Computed values

At the DFT (LDA) level, Cr1 N2 W1 (Pmm2) shows a ΔE_f of -0.73 eV atom⁻¹.